Computed values

When SrYAl4 (F-43m) (+1% biaxial strain parallel to (110)) is calculated with HSE06 hybrid DFT, the calculated energy gap is 0.00 eV.
We ran DFT (PBEsol) on Hf2CrMn3 (R-3m) (ε_[1-100] = -0.75%, uniaxial) and found that its V/N is 13.8 Å³/atom.
When Hg2Zn5S5Te2 (R3m) is calculated with r2SCAN meta-GGA (remark: without LO-TO splitting), the highest phonon wavenumber at q = 0 (without LO–TO splitting) is 330 cm⁻¹.
When ZnCd2 (Fm-3m) is calculated with HSE06 hybrid DFT, the minimum optical phonon frequency ω_min at the Γ point (imaginary modes negative) is 91.86 cm⁻¹.
We ran r2SCAN meta-GGA on Ca2Zn2SiGe (P-6m2) and found that its V/N is 21.4 Å³/atom.
We ran rSCAN on NaLi2BiI6 (R3) (remark: doubtful: it includes the strain energy of another functional's geometry) and found that its enthalpy of formation is -1.18 eV atom⁻¹.
We ran optB88-vdW on Cs2ZnCl3F2 (Amm2) (remark: doubtful: the cell and its end members may not have kept one structure) and found that its ΔE_mix vs. P4/mmm Cs2ZnF5 and P4/mmm Cs2ZnCl5 is -17.50 meV per atom.
When Y6MoO12 (R-3) is calculated with DFT (PBEsol), the εs is 27.4.
We ran DFT (PBEsol) on Au3InSb2 (I4/mmm) (strained +5.4% in shear between [100] and [001]) and found that its mean density of states in a window of roughly ±0.2 eV centred on EF is 0.426 states/eV per atom, its elastic strain energy is 0.887 meV per atom and its shear stress σs is 0.229 GPa.
We ran r2SCAN meta-GGA on Pd2Te2SeS (Pm) and found that its mean density of states in a window of roughly ±0.2 eV centred on EF is 0.416 states/eV per atom, its direction-averaged ωp is 4.063 eV and its ρ0λ averaged over transport directions is 18.25 10⁻¹⁶ Ω m².
We ran PBEsol+D3(BJ) on AgLiHgSiSe4 (I-4) and found that its calculated energy gap is 0.82 eV.
We ran PET-MAD-S 1.6 (machine-learned potential) on CsZnI3 (Cmc21) (at 6 GPa) and found that its V/N is 33.4 Å³/atom.
When Cu2HgPbS4 (I-42m) (at 4 GPa) is calculated with r2SCAN meta-GGA, the minimum optical phonon frequency ω_min at the Γ point (imaginary modes negative) is 39.37 cm⁻¹.
When γ′-Ni3Al (Pm-3m) ((110)-plane biaxial strain: +3.6%, cell clamped out of plane) is calculated with HISS, the calculated energy gap is 0.00 eV. In the lab, unstrained Ni3Al (Cu3Au type, Pm-3m) shows a band gap of 0 eV (a metal, no gap).
We ran HSE12 on CsHgInCl6 (P312) and found that its calculated energy gap is 4.62 eV.
We ran BEEF-vdW on W3NbRh2 (Fmm2) and found that its V/N is 16.3 Å³/atom.